First-principles data

formula & space group & functional & result \\
\hline
C14H18Br2N2 & P1 & r2SCAN+rVV10 & calculated band gap 2.5 eV \\
Y$_2$PtGa & P2$_1$/m, #11 & DFT-r2SCAN & per-atom electron population of the occupied Ga(4p) states 2.5; DOS-weighted average of E − E$_F$ over occupied Ga 4p states -1.87 eV \\
Ba$_2$PuNbO$_6$ & C2/m, #12 & r2SCAN+U & calculated E$_g$ (direct) 1.26 eV; bandgap calculated with spin–orbit coupling (SOC) 0.83 eV \\
RbCeBr$_3$ & Pnma, #62 & r2SCAN+U & formation energy from the elements -2.0 eV/atom \\
ordered Ba$_{0.5}$Ca$_{0.5}$Te$_2$ & P4/nbm, #125 & r2SCAN+rVV10 & conduction-band effective mass 0.49 m0 \\
ordered Ba$_{0.2}$Ca$_{0.8}$Au & P4/mmm, #123 & DFT-r2SCAN & principal EFG component V$_{zz}$ at the Ba site -10.8 ×10²¹ V/m²; quadrupole asymmetry parameter for barium 0.00; magnitude of the Ba quadrupole coupling constant 61.7 MHz; highest pure quadrupole resonance frequency of barium 30.8 MHz \\
NaCO2Cl & C2/m & DFT-r2SCAN & density of states effective mass for electrons 0.59 m0; effective DOS N$_c$ (T = 300 K) 1.1e+19 cm^-3; splitting between the lowest and second-lowest conduction bands 0.71 eV; hole mass 2.4 m0; m$_h$* (DOS) 18 m0; effective density of states for holes at T = 300 K 1.8e+21 cm^-3 \\
KCdMnCl$_6$ & C2/c, #15 & r2SCAN+U+rVV10 & mean Bader atomic volume of potassium 21.6 Å^3; mean Bader atomic volume of cadmium 16.0 Å^3; mean Bader atomic volume of manganese 9.6 Å^3; mean Bader atomic volume of chlorine 32.1 Å^3 \\